When the Al-on-Ni substitutional defect at a CsCl-type NiAl Σ5 (310)[001] symmetric tilt CSL boundary (solute coverage of 3.86 nm⁻²) is calculated with r2SCAN (remark: the solute changed the boundary's structure), the smallest distance between an aluminum atom and any nickel atom is 2.30 Å, the minimum Al-Al internuclear distance is 2.72 Å and the segregation-induced normal expansion of the grain boundary, relative to the undecorated boundary is 0.21 Å.
When an O atom (bonded to 2 In and 2 Zn; 3.17 Å from the defect) at interstitial H (charge -1; as H on metal; nearest metals Zn at 1.7 Å, Zn at 1.7 Å, Ga at 2.8 Å, Zn at 3.0 Å and In at 3.1 Å) in amorphous mixed oxide of indium, gallium and zinc in the atomic proportions 5:1:6 is calculated with r2SCAN (remark: such values missed their lab check; a learned potential made the glass; usually not the lowest form at this charge; the sign means little, as η is near 1), the C_Q(¹⁷O) is 2.32 MHz and the asymmetry η_Q of the quadrupole coupling tensor is 0.93.
When a Si atom (in C6H16NSi; bonded to 2 H and N, and to 3 Cu of the surface) of reacted SiH3(NiPr2) (split into C6H16NSi (on Cu) and H (on Cu)) on bare Cu(111) slab (1.14 nm⁻² coverage) is calculated with PBEsol ΔSCF on r2SCAN+rVV10 geometries (remark: its lab check passed, but had no case like this; other products may be lower), the Fermi-referenced Si 2p3/2 XPS binding energy calibrated to a single measured peak is 100.07 eV.
We ran PBE0-D3(BJ) on the gas-phase reaction WF4 + H2 → WHF3 + HF and found that its absolute wavenumber of the transition state's imaginary normal mode is 920 1/cm, its d(H-H) of the breaking bond in the transition state is 1.026 Å, its d_TS(W-F), breaking bond is 2.123 Å, its F···H separation in the TS structure for the nascent bond is 1.187 Å and its W···H separation in the TS structure for the nascent bond is 1.798 Å.